Computed values

With HSE06 with spin-orbit coupling, we obtain for Th2TlH4 (space group I4/mcm) a calculated E$_g$ of 0.00 eV.
With r²SCAN, we obtain for the (0 1 0) facet of Ga$_3$BN$_4$ (space group Cm, No. 8) a surface energy per unit area of 1.38 J m⁻².
With r²SCAN, we obtain for LaYO3 (space group P3m1) an average volume per atom of 15.0 Å³/atom.
With r²SCAN, we obtain for the (10-11) surface of Ti4Al3 (space group P6/mmm) a workfunction of 3.99 eV.